Calculated properties

ZrS3 [Cmcm] by HSE06+D3 → longest Zr bond length in the first coordination shell 2.713 Å
Sc2HfZr2Co2 [P1], [100] axis strained uniaxially by +2% by DFT (r2SCAN) → longest Zr bond length in the first coordination shell 2.778 Å, average strain perpendicular to the loading direction -0.652 %